DFT results

r2SCAN run on LaIr2Ga3 (space group P6/mmm) finished: magnetic moment = 0.00 μB per atom
r2SCAN run on L12 Ag3Au finished: magnetic moment = 0.00 μB per atom
r2SCAN run on SmPdSn (space group Pnma) (remark: 4f moments left out) finished: magnetic moment = 0.00 μB per atom
r2SCAN run on Y2Pd5Zn5 (space group Pmmm) finished: magnetic moment = 0.00 μB per atom
r2SCAN run on Fe3Rh4Si (space group R-3m) finished: magnetic moment = 1.54 μB per atom
r2SCAN run on NaYZn17 (space group R3m) finished: magnetic moment = 0.00 μB per atom
r2SCAN run on Hf3Co8Ga (space group R3m) finished: magnetic moment = 0.77 μB per atom
r²SCANh run on Ga12Al4P15N (space group R3m) finished: magnetic moment = 0.00 μB per atom
r2SCAN run on BaGd2MgO5 (space group P4/mbm) finished: magnetic moment = 0.00 μB per atom
r2SCAN run on Y2Cu2Pb (space group Cmmm) finished: magnetic moment = 0.00 μB per atom
r²SCANh run on InGa15As12P4 (space group R3m) finished: magnetic moment = 0.00 μB per atom
r2SCAN run on Sc3Pd2In3 (space group P-62m) finished: magnetic moment = 0.00 μB per atom
r²SCAN+rVV10 run on MnSi2Te4 (space group R-3m) finished: magnetic moment = 0.00 μB per atom
r²SCAN+rVV10 run on Zr4GeC2 (space group Cmcm) finished: magnetic moment = 0.00 μB per atom
HSE06 run on Ag3CuTa12O32 (space group P222) finished: magnetic moment = 0.00 μB per atom
r2SCAN run on Nb6ReAu (space group Pm-3) finished: magnetic moment = 0.00 μB per atom